{"formula": "Cu2SnTaTe5", "sg": "#13", "xc": "r²SCAN+rVV10", "formation enthalpy [eV per atom]": -0.24}
{"formula": "MgNiAl5", "sg": "#10", "xc": "r2SCAN meta-GGA", "formation enthalpy [eV per atom]": -0.23}
{"formula": "Nb11Ge4", "sg": "#12", "case": "nonmagnetic calculation", "xc": "r2SCAN meta-GGA", "formation enthalpy [eV per atom]": -0.41}
{"formula": "TiAgAu2P5", "sg": "#47", "xc": "r²SCAN+rVV10", "formation enthalpy [eV per atom]": -0.19}